First-principles data

[r2SCAN+rVV10//rev-vdW-DF2] *Ta(CH3O)3 → *Ta(CH3O)2 + *CH3O on the Al-terminated (110) facet of Al3Ta (remark: this method puts whole depositions too far uphill): surface reaction energy ΔE, each adsorbate in its own cell = 0.44 eV
[rev-vdW-DF2] IrH(CO)* → IrH* + CO* on Ir(111) (remark: this method puts whole depositions too far uphill): surface reaction energy ΔE, each adsorbate in its own cell = 0.19 eV